Calculated properties

LAK on r2SCAN geometries gives an O atom (neighbours Ga at 1.86 Å (which has 4 O), Ga at 1.91 Å (4 O), In at 2.30 Å (5 O); 3.17 Å from the defect) at an O vacancy (charge +1; the missing O was bonded to 1 In and 2 Zn; nearest metals Zn at 2.1 Å, Zn at 2.2 Å, In at 2.2 Å, Zn at 3.5 Å and In at 5.0 Å) in InGaZnO4 (amorphous, low density, 5.24 g/cm³) (remark: a learned potential made the glass; this form is never the stable one in HSE06) a N_s↑ − N_s↓ in the atom's PAW sphere of 0.006 electrons and an α minus β p-electron population in the atom's PAW sphere of 0.035 electrons.
rev-vdW-DF2//r2SCAN+rVV10 predicts that the reaction [C5H13O2Si]* + Mo(CO)6 → [C5H13O2Si]Mo(CO)5* + CO at a full inhibitor layer of trimethoxy(propyl)silane (bound by Si(nPr)(OMe)3 + H* → SiC5H13O2* + CH4O; 2.8 per nm²) on OH-terminated amorphous SiO2 (4.1 OH nm⁻²) (surface cell area 1.45 nm²) (remark: not checked against measurements; one patch of a glass that a learned potential made; the slab has a lower form) has a saddle-point energy relative to the isolated reactants of 1.27 eV, an E_TS − E_IS, with the adsorbed state as initial state (IS) of 1.72 eV, a final-state energy with products adsorbed, relative to reactants at infinite separation of 0.96 eV and a net reaction energy with reactants and products at infinite separation of 0.96 eV.
r2SCAN gives a suspended 1.68 nm diameter [100]-oriented nanowire of Cu (Fm-3m) (69 atoms/cell) (remark: not checked against measurements) an energy per atom relative to the bulk crystal at 0 K of 0.319 eV/atom and a (E − E_bulk)/A at 0 K (A the nominal surface area) of 1.88 J/m².
LAK on r2SCAN geometries gives an In atom (bonded to 5 O; to 6 O without the defect; 3.54 Å from the defect) at an O vacancy (charge 0; the missing O was bonded to 4 Zn; nearest metals Zn at 1.5 Å, Zn at 1.8 Å, Zn at 1.9 Å, Zn at 3.2 Å and Zn at 3.3 Å) in amorphous In-Ga-Zn oxide (In:Ga:Zn = 1:1:4) (remark: such values missed their lab check, which had only other elements; a learned potential made the glass) a ¹¹⁵In quadrupole coupling C_Q (eQV_zz/h) of -184 MHz.